Q: What does GGA-PBEsol give for As3In4P [Pmm2, orthorhombic]?
A: The longest distance from As to its first shell of neighbours is 2.642 Å.

Task: estimate the GGA-PBEsol result for rhombohedral Sb (remark: doubtful).
Answer: density of states within about 0.2 eV of the Fermi level 0.090 states/eV per atom

Task: estimate the r²SCAN result for GaInN2 [P4/mmm, tetragonal] (remark: doubtful).
Answer: density of states within about 0.2 eV of the Fermi level 0.060 states/eV per atom

Task: estimate the GGA-PBE result for 2H-CSi [P63mc, hexagonal] (-1% equibiaxial strain in (0001)).
Answer: static dielectric constant 10.5
When unstrained CSi (phase not stated) is measured, the static permittivity is 9.5.